DFT results

When InGaAs$_2$ in Cmmm, no. 65 is calculated with DFT-HSE06, the density is 5.129 g/cc, the nearest-neighbor distance averaged over all atoms is 2.512 angstrom, the unit-cell edge length a is 9.993 angstrom, the lattice parameter b is 10.41 angstrom, the c lattice constant is 4.161 angstrom and the mean In–neighbor distance (4 nearest neighbors) is 2.636 angstrom.